DFT results

Q: What does HSE06 on r²SCAN geometries give for an O atom (bonded to 2 Ga and 1 Zn; 2.88 Å from the defect) at an O vacancy holding one H (charge -1; as H on metal; the missing O was bonded to 2 Ga and 2 Zn; nearest metals Ga at 1.5 Å, Ga at 1.6 Å, Zn at 1.9 Å, Zn at 2.4 Å and Zn at 2.9 Å) in a-Ga-Zn-O (cation ratio Ga:Zn = 1:1) (remark: such values missed their lab check; a learned potential made the glass; metals trap two of the electrons, and in HSE06 such forms are almost never as stable as charge +1)?
A: The ¹⁷O NMR quadrupolar coupling parameter C_Q is 5.73 MHz.

Task: estimate the r²SCAN+rVV10 result for the reaction H2O(g) → O(surface) + H2(g) on O adsorbed on clean Al(111), coverage 21.8 nm⁻² (0.83 nm² surface cell) (remark: this method missed its lab check; a rebuilt layer, which a real surface needn't reach).
Answer: mean ΔE_rxn from zero up to this coverage -2.67 eV

Task: estimate the G0W0@r²SCAN + r²SCAN relaxation energies result for an Alᵢ center in alpha-silicon nitride (remark: a lower state may be missing; the host's gap may be too narrow; not converged with the cell's size; not checked against measurements).
Answer: (−2/−3) level relative to the valence band maximum 5.34 eV

Q: What does ωB97M-V//ωB97X-D3(BJ) give for gaseous WF4Cl (name: chlorotetrafluorotungsten) (remark: not checked against measurements)?
A: The VIE is 9.47 eV, the adiabatic IP is 9.00 eV, the vertical electron affinity (VEA) is 1.82 eV, the EA_adiab is 2.68 eV and the anion VDE is 3.30 eV.

Q: What does PBEsol give for Hf₀.₅Zr₀.₅O₂:Ge (Pca2₁, Ge on 6.25% of cation sites) ((001) film, biaxial strain ε = -1%, one Hf₁₅Zr₁₅Ge₂O₆₄ quasirandom cell, lowest-lying unconstrained +P to −P path found, 32 f.u.) (remark: not checked against measurements)?
A: The switching barrier Eb is 20.5 meV per formula unit.

Task: estimate the r²SCAN+rVV10 with PBEsol's Born charges and ε∞ result for perovskite-type SrTiO₃ in which cerium replaces 1 of the titanium atoms in 8 formula units (stress-free, space group R3, pseudocubic axes a ≤ b ≤ c, single domain at 0 K and fixed strain) (remark: this method missed its lab check; the cell is polar, so this may be a frozen ferroelectric's response; omits the quantum motion that keeps real SrTiO3 non-polar).
Answer: smallest principal component of the static permittivity tensor 41.8, middle eigenvalue of the static dielectric tensor 55.8 and static dielectric constant εs (largest principal component) 55.8

Task: estimate the transition-state theory on r²SCAN+rVV10 result for the reaction [C5H9O2]* + Mo(CO)6 → [C5H9O2]Mo(CO)5* + CO at a full inhibitor layer of pivalic acid (bound by tBuCOOH + OH* → C5H9O2* + H2O; 3.6 per nm²), less one molecule per cell, on a-Al₂O₃ slab with 7.2 surface OH per nm² (A = 1.11 nm², P = 10 Pa) (remark: not checked against measurements; one patch of a glass that a learned potential made; the slab has a lower form; with estimated vibrations).
Answer: log10[k_des(product) (s⁻¹)] at 250 °C 12.7 and log10 of the reactive uptake coefficient at 250 °C -16.3

Q: What does rev-vdW-DF2 give for the As_Nb defect 1.2 Å beneath the Si-terminated (101̄2) surface of NbSi₂ (arsenic relaxes away from the ideal site) (remark: this method missed its lab check on pure metals; metastable, as a structure with a displaced host atom lies lower)?
A: The substitution energy E_sub with AsH₃ gas minus 3/2 H₂ as the As reservoir and solid Nb as the Nb reservoir is 1.40 eV.

Task: estimate the r²SCAN with semicore states result for an O atom (bonded to 1 In, 2 Ga and 1 Zn at 1.92 to 2.27 Å) in amorphous In-Ga-Zn oxide (In:Ga:Zn = 4:1:1) (defect-free, quenched sample 4) (remark: such values missed their lab check; a learned potential made the glass; the sign means little, as η is near 1).
Answer: ¹⁷O NMR quadrupolar coupling parameter C_Q 2.80 MHz

Q: What does rev-vdW-DF2 on r²SCAN+rVV10 geometries give for one Ne atom on free-standing monolayer h-BN with a triangular nine-atom hole (six B and three N) whose 9 rim atoms each carry one H (remark: r2SCAN+rVV10 missed its lab check on the few such cases measured)?
A: The physisorption energy (negative if bound) is -0.052 eV.

Q: What does scalar-relativistic r²SCAN give for the neon–scandium neutral-atom pair in isolation (in the lowest electronic state located)?
A: The E(HOMO) at a distance of 0.9 Å is -3.67 eV, the E(HOMO) at a distance of 1 Å is -3.60 eV, the E(HOMO) at a distance of 1.1 Å is -3.36 eV, the E(HOMO) at a distance of 1.2 Å is -3.17 eV, the E(HOMO) at a distance of 1.3 Å is -3.14 eV and the E(HOMO) at a distance of 1.4 Å is -3.18 eV.

Q: What does HSE06 on r²SCAN+rVV10 geometries give for a bilayer of α-In2Se3 (fourfold side down) on α-In2Se3 (fourfold side up) in AcBbA CbBaC stacking (stacking notation starts at the bottom, capitals mark anions) (remark: not checked against measurements)?
A: The valence band edge relative to the vacuum level above the top surface (at 0.30 of the distance from Γ to M) is -6.953 eV, the VBM weight on layer 1 from the bottom is 50 %, the VBM weight on layer 2 from the bottom is 50 %, the EC(Γ) − E_vac,top is -5.681 eV, the layer-projected weight of the conduction band minimum (CBM) on layer 1 from the bottom is 50 % and the layer-projected weight of the conduction band minimum (CBM) on layer 2 from the bottom is 50 %.

Q: What does HSE06 on r²SCAN geometries give for a Zn atom (bonded to 4 O; 3.44 Å from the defect) at interstitial H (charge +1; as a hydroxyl; nearest metals Zn at 2.5 Å, Zn at 2.7 Å, Zn at 2.8 Å, Ga at 2.8 Å and Ga at 3.1 Å) in amorphous Ga-Zn oxide (Ga:Zn = 1:2) (remark: such values missed their lab check; a learned potential made the glass; includes a lasting rearrangement of the glass)?
A: The zinc-67 quadrupolar coupling C_Q is 33.6 MHz.

Q: What does ωB97M-V//ωB97X-D3(BJ) give for the gas-phase dissociation SiCl2(SMe)⁻ → SiCl(SMe)⁻ + Cl (remark: not checked against measurements)?
A: The fragmentation energy at 0 K is 4.63 eV.

Q: What does r2SCAN give for a Ta_Ge center in diamond-cubic germanium?
A: The tantalum Bader net charge at a total defect charge of -1 is 0.99 e.

Task: estimate the r²SCAN+rVV10 result for the reaction C6H12BO3* + H* → C6H13BO3 at a full inhibitor layer of pinacolborane (bound by HBpin + H* → BC6H12O2* + H2; 3.3 per nm²) on a-HfO₂ slab with 6.7 surface OH per nm² (1.19 nm² supercell) (remark: this method missed its lab check on layers' densities and losses; one patch of a glass that a learned potential made).
Answer: activation energy 1.15 eV, energy of reaction to the adsorbed products 0.70 eV, reaction energy with products at infinite separation 2.22 eV and desorption energy of the gaseous by-product 1.52 eV

Task: estimate the transition-state theory on rev-vdW-DF2//r²SCAN+rVV10 (no better than guessing on published processes) result for the initial uptake of tricarbonyl(2,3-dimethylbutadiene)ruthenium after the inhibitor butanethiol (100 Pa; a layer with a one-molecule gap in each cell wherever it stays) on adsorbate-free Cu(111) against model SiOCH (methylated a-SiO₂, 2.8 Si-bound CH₃ and 1.4 OH per square nanometre) (10 Pa precursor partial pressure) (remark: this method missed its lab check on sticking probabilities; first steps on ideal surfaces, not a film's selectivity; one patch of a glass that a learned potential made; the slab may have a lower form; this approach missed its lab check on selectivity; uptake on Cu(111) is rough; uptake on SiOCH may be too low).
Answer: decadic logarithm of the uptake rate ratio r(Cu(111))/r(SiOCH) at 150 °C -23.5

Q: What does r²SCAN on HSE06 geometries give for a Ga_As center in zinc-blende gallium(III) arsenide (charge -1, spin 1/2, about C3v symmetry, nucleus: As with 4 Ga at 2.44 to 2.48 Å, 3.95 Å from the atom with the most spin, mean of 3 alike)?
A: The quadrupole coupling constant e²qQ/h of ⁷⁵As is -15.9 MHz and the spin density integrated over the atom's Voronoi cell is 0.037 electrons.

Q: What does ωB97M-V/C-PCM//B3LYP-D4 give for the acidic hydrolysis of the SiC or SiCO cluster model Si(OH)₃-CH₂SiH₃ at its Si–C bond by H₃O⁺ in the aqueous phase (4 more waters included explicitly, 1 mol dm⁻³ etchant, proceeds directly with no adduct) (remark: this method missed its lab check; probably too high, as the hydronium must stay beside the bond)?
A: The free energy of the pre-reaction complex with respect to the isolated reactants at 25 °C is 20.0 kJ mol⁻¹, the Gibbs free energy of the first transition state (H transfer) relative to the separated reactants at 25 °C is 156.8 kJ mol⁻¹, the free energy ΔG_int at 25 °C of the reaction intermediate prior to bond scission relative to the free reactants is 124.9 kJ mol⁻¹, the Gibbs energy of the second transition state relative to the separated reactants (Si-O forms, Si-C breaks and H transfer, 25 °C) is 139.3 kJ/mol and the G(product complex) − G(separated reactants) at 25 °C is -45.4 kJ mol⁻¹.

Q: What does transition-state theory on rev-vdW-DF2//r²SCAN+rVV10 give for the reaction O-ZrCl3* + H2O → O-ZrCl2(OH)* + HCl (co-reactant's ligand exchange; following O-H* + ZrCl4 → O-ZrCl3* + HCl; the grafted Zr is bonded to one O and one OH of the surface) on amorphous InGaZnO₄ with an areal OH density of 6.9 groups/nm² (1.16 nm² surface cell) (remark: r2SCAN+rVV10 missed its lab check on barriers; a higher saddle may lie on the way; one patch of a glass that a learned potential made; other bonds change too; the products lie above the transition state; the reference surface relaxed to a lower form)?
A: The log10(k/s⁻¹) from the adsorbed state at 400 °C is 6.5.

Q: What does PBEsol on r²SCAN geometries give for dissolved Mg in CoSi₂ (cobalt disilicide) (Fm3̄m) (chemical-potential range limited by precipitation of the pure elements or by vacancies forming spontaneously, without other compounds as competing phases) (remark: not checked against measurements)?
A: The activation energy for interstitial diffusion at equilibrium under Co-rich conditions, referenced to the most stable site is 3.16 eV and the activation energy for interstitial diffusion at equilibrium under Si-rich conditions, referenced to the most stable site is 2.59 eV.

Task: estimate the HSE06 on r²SCAN geometries result for an O atom (bonded to 1 In and 2 Zn; 3.52 Å from the defect) at an O vacancy holding one H (charge +1; as H on metal; the missing O was bonded to 2 In and 2 Zn; nearest metals In at 2.1 Å, Zn at 2.2 Å, Zn at 2.6 Å, In at 2.6 Å and Zn at 3.3 Å) in a-In-Zn-O (cation ratio In:Zn = 2:1) (remark: such values missed their lab check; a learned potential made the glass).
Answer: ¹⁷O NMR quadrupolar coupling parameter C_Q 5.02 MHz

Task: estimate the r²SCAN+rVV10 result for a freestanding (1̄11)-oriented monoclinic ZrO₂ (P21/c) thin film with a thickness of 5 cation layers (pristine surface, (2×1) cell) (remark: not checked against measurements; the k-mesh can miss a band edge).
Answer: E_vac − E_VBM averaged over both surfaces 6.85 eV, mean of the top- and bottom-surface EAs 2.92 eV and calculated Eg (counting any surface states) 3.92 eV

Q: What does r²SCAN+rVV10 give for AlN in the flat-layer P6_3/mmc-type hexagonal structure (planarity imposed), with Sr on 4.17% and Sn on 4.17% of cation sites (cell and ions relaxed to zero stress, single Al₄₄Sr₂Sn₂N₄₈ SQS cell) (remark: not checked against measurements)?
A: The energy above the wurtzite phase is 268.4 meV per formula unit.

Q: What does PBE0-D3(BJ) on r²SCAN+rVV10 geometries give for one Ne atom in SiO₂ glass with six Si atoms per OH group (represented by Si₃₆O₇₅H₆) (at the bottleneck found in one amorphous cell, encircled by 13 Si and 13 O atoms, centered 1.86 Å from the closest unperturbed network atom, Ne and H making the closest contact at 2.26 Å) (remark: not checked against measurements; the glass is a bond-switching model; the top is approximate, as no saddle converged)?
A: The bottleneck energy of the easiest permeation path through the glass, relative to the permeant in vacuum is 0.44 eV and the percolation barrier for diffusion through the glass, measured from the deepest site is 0.53 eV.

Task: estimate the r²SCAN+rVV10 result for B3-type AlN with Lu at 33.3% cation-site occupancy (cell and ions relaxed to zero stress, single Al₃₂Lu₁₆N₄₈ SQS cell).
Answer: mean Bader net atomic charge on aluminum 2.48 e, mean Bader net atomic charge on lutetium 1.90 e and mean Bader net atomic charge on nitrogen -2.29 e

Q: What does PBEsol ΔSCF on r²SCAN+rVV10 geometries give for an O atom (bonded to C, and to 2 Mo of the surface) of intact adsorbed tBuCOOH on (110) surface of molybdenum with a 2×1 superstructure of oxygen in threefold hollows at half-monolayer coverage (at a coverage of 0.89/nm²) (remark: not checked against measurements)?
A: The core-level O 1s binding-energy shift (relative to O bonded to C in gaseous tBuCOOH, after adding the adsorbate-free surface's work function) is -0.05 eV.

Q: What does transition-state theory on r²SCAN+rVV10 give for the reaction Hf(NMe2)4 → C8H23HfN4* + H* (by C-H scission; Hf(NMe2)4 = tetrakis(dimethylamido)hafnium) at a full inhibitor layer of acetylacetone (enol) (bound by Hacac → C5H7O2* + ½ H2; 2.5 per nm²) on bare Ru(0001) (1.57 nm² cell, gas at 10 Pa) (remark: not checked against measurements; the inhibitors move aside, over an unknown barrier; with estimated vibrations)?
A: The log10 of the first-order pre-exponential factor for reaction of the adsorbed species in s⁻¹ at 250 °C is 8.6 and the log10 of the forward rate constant from the adsorbed state (s⁻¹) at 250 °C is 0.5.

Q: What does r²SCAN + a Boltzmann size-effect model give for D022 TaPd₃ ((101) single crystal, in-plane transport perpendicular to [010], fully diffuse surface scattering (p = 0)) (remark: not checked against measurements; its bulk resistivity comes from a calculation that missed its lab check)?
A: The thin-film resistivity at 295 K and 5 nm thickness is 26.7 uOhm cm, the thin-film resistivity at 295 K and 10 nm thickness is 19.6 uOhm cm and the thin-film resistivity at 295 K and 20 nm thickness is 15.5 uOhm cm.

Task: estimate the r²SCAN+rVV10 result for P42/nmc-phase Hf₀.₅Zr₀.₅O₂ with 3.12% La and 3.12% Sc cation substitution, compensated by vacancies on 1.56% of the O sites (cell and ions relaxed to zero stress, single Hf₁₅Zr₁₅LaScO₆₃ SQS cell) (remark: not checked against measurements; the tetragonal cell is distorted, and is tetragonal only on average).
Answer: calculated Eg (counting any defect levels) 4.57 eV

Task: estimate the r²SCAN+rVV10 result for tetragonal (P42/nmc) HfO2 with Dy on 18.8% of the cation sites and compensating vacancies on 4.69% of the O sites (stress-free, one quasi-random Hf26Dy6O61 cell) (remark: this method missed its lab check; the polar phase is strongly distorted; the tetragonal cell is distorted, and is tetragonal only on average; nearer to cubic than to tetragonal).
Answer: ΔE vs. Pca2_1 -55.2 meV per formula unit

Q: What does r2SCAN give for a CuInP2S6-type monolayer of CuInP2S6 (relaxed from a polar start, dipole pointing up) (remark: not checked against measurements; another form is lower than the polar one)?
A: The unit cell length a is 6.114 Å, the thickness from atomic positions (z_max − z_min) is 3.36 Å, the OOP 2D polarization (positive when pointing up) is 4.470 pC/m and the voltage of the top-side vacuum with respect to the bottom-side vacuum is 0.505 V.